DFT results

| crystal | space group | theory | result |
|---|---|---|---|
| RhCo | Cmmm | LDA | volume 12.2 A^3/atom |
| YAlO3 | Imma | r2SCAN | electron effective mass 0.77 m₀ |